Computed values

r²SCAN+rVV10//rev-vdW-DF2 gives Mo(CH3C(O)CC(CH3)O)(acac) adsorbed on Mo(110) (acac: acetylacetonate) (remark: the same calculation in rev-vdW-DF2 missed its lab check) a formation energy relative to Mo(s), CH4(g), H2O(g) and H2(g) of 6.41 eV.
transition-state theory on r²SCAN+rVV10 predicts that tris(tert-butoxy)(hydroxy)silane adsorbed on amorphous Si3N4 with 4.3×10¹⁴ cm⁻² NH2 and 4.3×10¹⁴ cm⁻² NH (1.16 nm² cell) (remark: not checked against measurements; crowded by its periodic images; one patch of a glass that a learned potential made; the slab has a lower form) has an Arrhenius activation energy of molecular desorption at 250 °C of 1.35 eV, a log₁₀ of the Arrhenius prefactor for desorption of the intact molecule, in s⁻¹, at 250 °C of 19.6, a decadic logarithm of the molecular desorption rate constant in s⁻¹ at 150 °C of 3.5, a decadic logarithm of the molecular desorption rate constant in s⁻¹ at 250 °C of 6.6, a decadic logarithm of the molecular desorption rate constant in s⁻¹ at 350 °C of 8.7 and a decadic logarithm of the molecular desorption rate constant in s⁻¹ at 450 °C of 10.2.